DFT results

When a gallium vacancy in gallium mononitride (charge 0, spin 3/2, about C3v symmetry, nucleus: Ga with 4 N at 1.91 to 1.97 Å, 1.91 Å from the atom with the most spin, mean of 3 alike) is calculated with DD-PBE0 on HSE06 geometries, the ⁶⁹Ga quadrupole coupling constant is 10.3 MHz and the spin density integrated over the atom's Voronoi cell is -0.004 electrons.